We ran HSE on Ag₂HfO₆S in No. 225 (under 5 GPa) and found that its volume is 10.1 Å³/atom.
We ran evGW0@r2SCAN on Cd₂Cl₆Mg in No. 12 (lattice parameters set to MgZn₂Cl₆ values) and found that its calculated band gap is 6.50 eV.